Simulation summary

r²SCAN run on Zn2S2O7 (P-1) (remark: without LO-TO splitting) finished: highest-frequency Γ mode without LO–TO splitting = 1281 cm^-1
r2SCAN+rVV10 run on SnIn2Se5 (P1) (remark: without LO-TO splitting) finished: highest-frequency Γ mode without LO–TO splitting = 258 cm^-1
r²SCAN run on ZrCuSiP (P4/nmm) (remark: without LO-TO splitting) finished: highest-frequency Γ mode without LO–TO splitting = 331 cm^-1
r2SCAN+rVV10 run on Cs2PoI6 (Fm-3m) (remark: without LO-TO splitting) finished: highest-frequency Γ mode without LO–TO splitting = 142 cm^-1
r2SCAN+U run on CoZnTeO6 (P-31c) (remark: without LO-TO splitting) finished: highest-frequency Γ mode without LO–TO splitting = 699 cm^-1
r2SCAN+rVV10 run on Ba3GeSe4 (Pmn21) (remark: has imaginary modes; without LO-TO splitting) finished: highest-frequency Γ mode without LO–TO splitting = 204 cm^-1
r2SCAN+U run on MnBaKO4 (Pnma) (remark: without LO-TO splitting) finished: highest-frequency Γ mode without LO–TO splitting = 858 cm^-1
r2SCAN+rVV10 run on NaSbF4 (sodium tetrafluoroantimonate) (P2_1/c) (remark: without LO-TO splitting) finished: highest-frequency Γ mode without LO–TO splitting = 572 cm^-1